Computed values

According to HSE06, CdHg2C3N6 (space group C2/m) (remark: doubtful: the cell and its end members may not have kept one structure) has a mixing energy relative to CdCN2 and HgCN2 in the R-3m structure of -0.277 meV/atom.